Crystal & Case & Method & Remark & Apparent activation energy relative to the gas-phase reactant [eV] \\
\hline
the reaction HCHO* → HCO* + H* on Ru(0001) precovered with 2.0 CH2CHCHCH2 per nm² & 1.02 nm² cell & optB88-vdW//rev-vdW-DF2 & the same calculation in rev-vdW-DF2 missed its lab check on clean surfaces' barriers; any barrier to entering the layer is left out & -1.17 \\
the reaction CH3CH2I* → CH3CHI* + H* on Mo(110) precovered with 2.3 (Cp) per nm² & 1.75 nm² cell & rev-vdW-DF2 & this method missed its lab check on clean surfaces' barriers; any barrier to entering the layer is left out; only an estimate, as no saddle converged; a reactant or product has no intact minimum; further bonds break past the saddle & -1.00 \\
elementary step Ir(hfac)(CO)2* → Ir(hfac)(CO)* + CO* on Si-precovered Ir(111) (7.4 Si/nm²) & 1.61 nm² cell, hfac: hexafluoroacetylacetonate & optB88-vdW//rev-vdW-DF2 & the same calculation in rev-vdW-DF2 missed its lab check on clean surfaces' barriers; the barrier may be too high, as the path starts above the reactants' lowest state & -1.65 \\
(CH3)3CNH2* → CH3C(CH2)(CH3)NH2* + H* step on the (111) facet of Rh precovered with 1.3 hfac per nm² & 1.57 nm² cell, hfac: hexafluoroacetylacetonate & optB88-vdW//rev-vdW-DF2 & the same calculation in rev-vdW-DF2 missed its lab check on clean surfaces' barriers; any barrier to entering the layer is left out & -1.24 \\